Simulation summary

At the r2SCAN+D3(BJ) level, Mg2AsI (No. 160) shows an electron effective mass of 0.20 m_e.